Calculated properties

NiPuF6 (R-3) by r2SCAN+U → F 2p orbital occupancy per atom 5.5, occupied F 2p band centre relative to the VBM -3.12 eV
Mg2Pd2Al (C2/c) by r2SCAN → volume 17.4 Å3/atom
Sc6Ge2SbTe3 (C2/m) by r2SCAN → intraband plasma frequency 2.79 eV, root-mean-square Fermi velocity 5.48 ×10⁵ m/s, interconnect figure of merit ρλ 35.2 ×10⁻¹⁶ Ω m², plasma frequency along the direction where it is lowest 2.48 eV, Drude plasma energy (maximum over directions) 3.04 eV, ρ × λ (best axis) 30.5 ×10⁻¹⁶ Ω m²
monoclinic LiVO3 (C2/c) by r2SCAN → principal EFG component Vzz at the V site -3.24 ×10²¹ V/m², quadrupole asymmetry parameter for vanadium 0.80, magnitude of e²qQ/h at the V site 4.07 MHz, highest nuclear quadrupole resonance frequency of vanadium 0.813 MHz
RbTl(BH4)2 (R-3m) by r2SCAN → avg. Bader vol. (Rb) 27.8 Å^3, avg. Bader vol. (Tl) 32.3 Å^3, avg. Bader vol. (B) 4.1 Å^3, avg. Bader vol. (H) 11.2 Å^3
Ca3GaP3 (Cmce) by r2SCAN shifted to the HSE06 gap → calculated absorption threshold measured from the band-gap energy 0.54 eV, direct absorption onset at α = 10 μm⁻¹ 2.50 eV, coefficient of direct absorption for 589 nm light 2.6 per μm, maximum theoretical PV efficiency for a 0.5-micrometer-thick absorber (direct absorption only) 19.4 %
KPrSiS4 (P21) by HSE06 (remark: 4f levels left out) → calculated smallest direct band-gap energy Eg,dir 3.61 eV
Cs3NaOs2O9 (P63/mmc) by r2SCAN shifted to the HSE06 gap → refractive index extrapolated to infinite wavelength 2.69, ion-clamped dielectric constant 7.24, birefringence in the long-wavelength limit 1.194, Δn at 589 nm 2.032, direct absorption onset at α = 1 μm⁻¹ 0.91 eV, calculated absorption threshold measured from the band-gap energy 0.00 eV
Sc3MgCu2 (P4/mmm) by r2SCAN → ρ × λ (worst axis) 15.8 ×10⁻¹⁶ Ω m²
SrMnNiP2 (I-4m2) by r2SCAN → real part of the dielectric constant at a wavelength of 633 nm 5.2, imaginary part of the dielectric function at 633 nm 9.8
Hf2CoAs2 (P63/mmc) by r2SCAN → ρ × λ (worst axis) 39.2 ×10⁻¹⁶ Ω m², spin polarization of the current -5 %
IrPt2Zn6 (C2/m) by r2SCAN → ρ × λ (worst axis) 18.2 ×10⁻¹⁶ Ω m²